Simulation summary

Q: What does PBEsol+DMFT give for ordered Hf0.25Zr0.75CoFeIn (space group P-43m)?
A: The maximum long-time d-shell magnetic moment in the paramagnetic phase is 0.441 μ_B, the largest instantaneous d-electron local moment is 1.775 μ_B and the mass enhancement m*/m is 1.749.

Q: What does PBEsol+DMFT give for the Fe-Pt-Pd-Ni compound FePtPdNi5 (space group P4/mmm)?
A: The maximum long-time d-shell magnetic moment in the paramagnetic phase is 2.604 μ_B and the largest instantaneous d-electron local moment is 2.804 μ_B.

Task: estimate the PBEsol+DMFT result for trirutile VTa2O6 (+3% biaxial strain in the (001) plane) (remark: not the ground state).
Answer: maximum long-time d-shell magnetic moment in the paramagnetic phase 2.888 μ_B and largest instantaneous d-electron local moment 2.987 μ_B

Q: What does PBEsol+DMFT give for the titanium zirconium molybdenum selenide Ti2ZrMoSe8 (space group P2/m)?
A: The maximum long-time d-shell magnetic moment in the paramagnetic phase is 0.897 μ_B, the largest instantaneous d-electron local moment is 2.027 μ_B and the mass enhancement m*/m is 1.611.

Task: estimate the PBEsol+DMFT result for the strontium manganese nickel germanide SrMnNiGe2 (space group C2).
Answer: maximum long-time d-shell magnetic moment in the paramagnetic phase 2.315 μ_B and largest instantaneous d-electron local moment 2.868 μ_B

Q: What does PBEsol+DMFT give for H8Mn3P2O12 (space group P21/c) (remark: not the ground state)?
A: The maximum long-time d-shell magnetic moment in the paramagnetic phase is 4.880 μ_B and the largest instantaneous d-electron local moment is 4.892 μ_B.

Q: What does PBEsol+DMFT give for the Mn-Co-Fe compound MnCo2Fe9 (space group P4/mmm)?
A: The maximum long-time d-shell magnetic moment in the paramagnetic phase is 0.867 μ_B, the largest instantaneous d-electron local moment is 2.175 μ_B and the mass enhancement m*/m is 2.038.

Task: estimate the PBEsol+DMFT result for MnIrCuZn (space group F-43m) (remark: not the ground state).
Answer: maximum long-time d-shell magnetic moment in the paramagnetic phase 3.500 μ_B and largest instantaneous d-electron local moment 3.660 μ_B

Task: estimate the PBEsol+DMFT result for the Ti-Pt-Cu compound Ti3Pt12Cu (space group P4/mmm).
Answer: maximum long-time d-shell magnetic moment in the paramagnetic phase 0.045 μ_B, largest instantaneous d-electron local moment 1.559 μ_B and mass enhancement m*/m 1.015

Task: estimate the PBEsol+DMFT result for the Fe-Pd-Ni compound FePdNi (space group Amm2).
Answer: maximum long-time d-shell magnetic moment in the paramagnetic phase 2.662 μ_B and largest instantaneous d-electron local moment 2.840 μ_B

Q: What does PBEsol+DMFT give for CoGeO3 (space group Cmcm) (on the lattice of MnGeO3)?
A: The maximum long-time d-shell magnetic moment in the paramagnetic phase is 2.914 μ_B and the largest instantaneous d-electron local moment is 2.930 μ_B.

Q: What does PBEsol+DMFT give for GaVSe4 (space group P21212)?
A: The maximum long-time d-shell magnetic moment in the paramagnetic phase is 0.853 μ_B, the largest instantaneous d-electron local moment is 2.038 μ_B and the mass enhancement m*/m is 1.645.

Q: What does PBEsol+DMFT give for triiron aluminide (Fe3Al) (space group I4/mmm) (-3% biaxial strain in the (001) plane)?
A: The maximum long-time d-shell magnetic moment in the paramagnetic phase is 2.133 μ_B and the largest instantaneous d-electron local moment is 2.485 μ_B.

Q: What does PBEsol+DMFT give for Ti6C (space group P-31m) (on the lattice of Hf6C)?
A: The maximum long-time d-shell magnetic moment in the paramagnetic phase is 0.215 μ_B, the largest instantaneous d-electron local moment is 1.665 μ_B and the mass enhancement m*/m is 1.274.

Q: What does PBEsol+DMFT give for the zirconium tantalum nickel germanide ZrTaNi2Ge4 (space group P4mm)?
A: The maximum long-time d-shell magnetic moment in the paramagnetic phase is 0.148 μ_B, the largest instantaneous d-electron local moment is 1.003 μ_B and the mass enhancement m*/m is 1.237.

Task: estimate the PBEsol+DMFT result for the V-Ir-Zn compound V2Ir3Zn (space group P4/mmm) (at 3 GPa).
Answer: maximum long-time d-shell magnetic moment in the paramagnetic phase 0.333 μ_B, largest instantaneous d-electron local moment 1.834 μ_B and mass enhancement m*/m 1.261